First-principles data

## perovskite BaTiO3 with 4 Y for Ba and 4 Al for Ti in 8 formula units, one quasi-random cell, stress-free
HSE06 on r2SCAN+rVV10 geometries results
remark: not checked against measurements
E_form from 0.5 perovskite-type BaTiO3 and 0.5 perovskite-type YAlO3: 457.9 meV per formula unit